Computed values

Q: What does r2SCAN give for Mg4In5Sn2 (P2/m)?
A: The plasma frequency is 6.54 eV, the rms Fermi velocity is 10.5 ×10⁵ m/s, the resistivity times mean free path is 12.8 ×10⁻¹⁶ Ω m², the lowest plasma frequency is 6.07 eV, the highest plasma frequency is 7.32 eV and the resistivity times mean free path along best axis is 11.0 ×10⁻¹⁶ Ω m².

Task: estimate the r2SCAN result for Au3SnP7 (P21/m).
Answer: electrons per atom (filled shells, Au 5d) 9.6, band centre from the valence band top (filled shells, Au 5d) -5.12 eV, electrons per atom (filled shells, Sn 5s) 1.5, band centre from the valence band top (filled shells, Sn 5s) -8.14 eV, electrons per atom (filled shells, Sn 5p) 2.5 and band centre from the valence band top (filled shells, Sn 5p) -4.55 eV

Q: What does r2SCAN give for Ti8CoAu3 (P4/mmm)?
A: The nearest neighbours (Ti–Co) is 2.60 Å, the nearest neighbours (Ti–Ti) is 2.81 Å and the nearest neighbours (Ti–Au) is 2.84 Å.

Q: What does r2SCAN+rVV10 give for AgGaI3Br (P1)?
A: The electron mass (at 4° from [1−10]) is 0.62 m_e, the electron mass (at 5° from [110]) is 0.89 m_e and the electron mass (normal to the ab plane) is 1.5 m_e.

Task: estimate the r2SCAN result for Mg3InSn2 (Cmmm).
Answer: width of hyperbolic range 0.29 eV and mean interband ε2 from 800 to 2500 nm 26

Task: estimate the r2SCAN result for MoCoIr2 (Amm2).
Answer: field gradient Vzz (Co) -2.19 ×10²¹ V/m², field gradient's asymmetry (Co) 0.46, quadrupole coupling size (Co) 22.3 MHz and highest NQR line (Co) 4.67 MHz

Q: What does r2SCAN give for Ni3Cu4Ge2 (P-62m)?
A: The shear modulus is 54.5 GPa, the Young's modulus is 148 GPa, the Poisson ratio is 0.36, the density is 9.04 g/cm³, the hydrostatic bulk modulus is 171 GPa and the universal anisotropy index is 0.06.

Q: What does r2SCAN shifted to the HSE06 gap give for BaNbO2(AsO4) (P21/c)?
A: The onset of direct absorption at 1 per μm is 5.40 eV, the theoretical onset above band gap is 0.12 eV, the onset of direct absorption at 10 per μm is 5.78 eV, the direct absorption at 589 nm is 0.00 per μm and the efficiency of an ideal solar cell 0.5 μm thick by direct absorption is 0.0 %.

Q: What does r2SCAN+rVV10 give for FrK2H3 (P-3m1)?
A: The theoretical band gap is 2.65 eV.

Q: What does r2SCAN give for CrNi2Rh (Pmm2)?
A: The states at the Fermi level per eV per atom of its element (Cr 3d) is 0.68, the states at the Fermi level per eV per atom of its element (Ni 3d) is 1.13 and the states at the Fermi level per eV per atom of its element (Rh 4d) is 0.68.

Q: What does r2SCAN give for YScZn2Sn2 (P63/mmc)?
A: The elastic constant (C11) is 153 GPa, the elastic constant (C12) is 55.4 GPa, the elastic constant (C13) is 46.0 GPa, the elastic constant (C33) is 85.9 GPa and the elastic constant (C44) is 57.5 GPa.

Task: estimate the r2SCAN result for La3Ru2Ga3 (C2/m).
Answer: mean Bader charge (La) 1.25 e, mean Bader charge (Ru) -1.02 e and mean Bader charge (Ga) -0.58 e